DFT results

Task: estimate the DFT-HSE06 result for TiAgLiO3 (R3c).
Answer: heat of formation -1.94 eV atom⁻¹

Q: What does G0W0@r2SCAN give for Sc3SiCl3 (I4_132) (start: r²SCAN)?
A: The G0W0 electron lifetime at 2 eV is 2.8 fs, the G0W0 electron inelastic mean free path at 2 eV is 0.2 nm, the G0W0 hole lifetime at 2 eV is 5.1 fs, the G0W0 hole inelastic mean free path at 2 eV is 0.5 nm and the G0W0 electron inelastic mean free path at 5 eV is 0.3 nm.